Computed values

crystal; symmetry; system; functional; ΔE_sub [eV]
Y4SiAs2Se; #119; S dopant on an As site (S_As) (site 2 of 2), 1 in every 8 substituted; HSE06; -1.20